Calculated properties

## AlTaO<sub>4</sub> (aluminum tantalate) in P2/c
MACE-MPA-0 (machine-learned potential) results
E<sub>form</sub>: -3.09 eV per atom

## Zr<sub>2</sub>Rh in I4/mcm
PET-OMat-S (machine-learned potential) results
remark: without LO-TO splitting
top zone-centre optical mode: 206 cm^-1